First-principles data

* SrReO₃ [C2/m, No. 12]: DFT-r2SCAN electron band mass 2.00 m0